Calculated properties

Formula	Space group	Case	Method	Remark	Substitution energy E$_{sub}$ [eV]
MgRh$_{2}$Pt	P4/mmm, No. 123	calcium replacing magnesium, 1 of 8 replaced	vdW-DF2	doubtful: it includes the strain energy of another functional's geometry	0.00
Mn$_{4}$RuCo$_{3}$	Pmmm, No. 47	iridium replacing ruthenium, 1 of 4 replaced	MACE-MPA-0 (machine-learned potential)	-	-0.59
NdBi2O4I	P4/mmm	La substituting for Nd, 1 in 4	MACE-MPA-0 (machine-learned potential)	-	-0.13
YZrAs	P4/nmm, No. 129	bismuth replacing arsenic, 1 of 8 replaced	MACE-MPA-0 (machine-learned potential)	-	1.58
TiAl$_{2}$	I4$_{1}$/amd, No. 141	silver replacing titanium, 1 of 8 replaced	MS-PBEl	doubtful: it includes the strain energy of another functional's geometry	1.34
MgGa$_{2}$SiN$_{4}$	I$\bar{4}$2m, No. 121	germanium replacing gallium, 1 of 10 replaced	DFT-PBEsol	-	2.42
cubic ZrN	-	cerium replacing zirconium, 1 of 16 replaced	DFT-HSE06	-	0.69
γ-Ba$_{4}$Ta$_{2}$O$_{9}$	P6$_{3}$/m, No. 176	ruthenium replacing tantalum, 1 of 4 replaced	r2SCAN+D3(BJ)	doubtful: it includes the strain energy of another functional's geometry	7.30
chalcopyrite CuInSe$_{2}$	-	cobalt replacing indium, 1 of 10 replaced	r2SCAN+rVV10	-	1.12
TaPt$_{2}$Ni	Pmmn, No. 59	titanium replacing tantalum, 1 of 8 replaced	DFT-HSE06	-	-0.24
BaAg$_{4}$As$_{2}$	P4$_{2}$/mnm, No. 136	selenium replacing arsenic, 1 of 8 replaced	r2SCAN+SOC	doubtful: it includes the strain energy of another functional's geometry	-0.80
RbLiZnO$_{2}$	I$\bar{4}$m2, No. 119	cadmium replacing lithium, 1 of 5 replaced	PET-OMat-S (machine-learned potential)	-	3.91
USb$_{2}$	P4/nmm, No. 129	lead replacing antimony (8-fold site), 1 of 16 replaced	MACE-MPA-0 (machine-learned potential)	-	0.79
La$_{5}$Ga$_{2}$	C2/c, No. 15	indium replacing gallium, 1 of 8 replaced	vdW-DF-C09	doubtful: it includes the strain energy of another functional's geometry	0.27
Ta$_{2}$NbWS$_{8}$	Pmm2, No. 25	arsenic replacing sulfur (site 4 of 4), 1 of 32 replaced	DFT (LDA)	doubtful: it includes the strain energy of another functional's geometry	2.39
Ta$_{2}$Nb$_{4}$C$_{3}$	Cm, No. 8	molybdenum replacing niobium (site 4 of 4), 1 of 12 replaced	PET-OMAD-S (machine-learned potential)	-	0.52
ZrSc$_{3}$N$_{4}$	Pm$\bar{3}$m, No. 221	phosphorus replacing nitrogen (next to 6 Sc), 1 of 16 replaced	PET-OMat-S (machine-learned potential)	-	2.99
Ir$_{2}$CoNiAl$_{4}$	P4/mmm, No. 123	silver replacing nickel, 1 of 4 replaced	r2SCAN+rVV10	-	1.51
La2Ag4ZnAl3	C222	Si substituting for Al (4-fold site), 1 in 9	optB88-vdW	doubtful: it includes the strain energy of another functional's geometry	0.20
KNaCdSnS$_{4}$	I$\bar{4}$, No. 82	gold replacing cadmium, 1 of 4 replaced	vdW-DF-cx	-	1.96
La3Pt9AlB2	P-3m1	Lu substituting for La (6-fold site), 1 in 6	DFT-HSE06	-	0.27
Sr2Ag3ZnAl4	C222	Au substituting for Ag (4-fold site), 1 in 9	DFT-PBEsol	-	-0.91
Sr$_{2}$PtNSb	P4/mmm, No. 123	lead replacing antimony, 1 of 6 replaced	PET-OMat-S (machine-learned potential)	-	0.77
TiAu$_{2}$Cu	P4/mmm, No. 123	mercury replacing gold, 1 of 16 replaced	DFT-PBEsol	-	0.50